Simulation summary

crystal; space group; case; functional; remark; result; lab value
Cu2ScCaGe2; P-3m1; -; MACE-MPA-0 (machine-learned potential); -; volume per atom 19 Å³ per atom; -
Ir3TeS; R3; -; DFT (r2SCAN); -; calculated electronic band gap 0.0 eV; -
alpha-MnSO4; -; -; DFT (PBEsol); -; "orientationally averaged effective hole mass (harmonic average) 1.240 m0; largest on-site spin moment 4.093 Bohr magnetons"; ordered moment = 4.8 μB (orthorhombic, for Mn, 4.2 K)
GaEu(001) surface; C2/m; 10.5 Å film; DFT (PBEsol); -; WF 2.9 eV; -
HgCd5SSe5; R3; neutral Cd self-interstitial (Cd_{i}), 24-atom cell; hybrid DFT (HSE06); -; "calculated widest gap in the density of states around EF 1.196 eV; calculated highest occupied to lowest unoccupied eigenvalue gap 1.196 eV"; -
Pb2CaBr6; C2/m; -; r2SCAN+rVV10; -; formation energy per atom -1.7 eV atom⁻¹; -
In3Ga6As8Te; Cm; middle pair; DFT (r2SCAN); -; closest separation of the Te atom pair 6.024 angstrom; -
CdAt2; -; two-dimensional crystal; TASK; -; IP 6.2 eV; -
Y5LaAs6(010) surface; C2/m; 18.5 Å film; optB88-vdW; -; DOS within ~0.2 eV of EF 0.222 states/eV per atom; -
CoLaSb2(101) surface; P4/nmm; 8.0 Å film; HSE03; -; magnetic moment per atom 0.4 μB/atom; -
NiRhP(100) surface; P4/nmm; 8.7 Å film; DFT (r2SCAN); -; DOS within ~0.2 eV of EF 0.405 states/eV per atom; -
MoHfBa2O6; Fm-3m; neutral Ba monovacancy (V_{Ba}), 40-atom cell; DFT (PBEsol); -; "DOS within ~0.4 eV of EF 0.399 states/eV per atom; total spin magnetic moment of the cell 0.000 Bohr magnetons; largest on-site spin moment 0.000 Bohr magnetons"; -
Ga4In3P3As4; R3m; neutral antisite In on the Ga sublattice (In_{Ga}) (site 4 of 4), 42-atom cell, from the pure elements; DFT (LDA); doubtful: it includes the strain energy of another functional's geometry; defect formation enthalpy ΔHf 0.2 eV; -
Mg3Sc4Ru; P4/mmm; (110) surface, 4.5 Å film; DFT (r2SCAN); -; "average distance from each atom to its closest neighbor 2.869 angstrom; vertical distance between the film's topmost and bottommost nuclei 2.300 angstrom; smallest interatomic separation 2.581 angstrom"; -
TaNaN2(110) surface; I-42d; 7.5 Å film; HISS; -; calculated minimum direct band gap 2.568 eV; -
HfPTe; Immm; -; MACE-MPA-0 (machine-learned potential); without LO-TO splitting; top zone-centre optical mode 332 cm⁻¹; -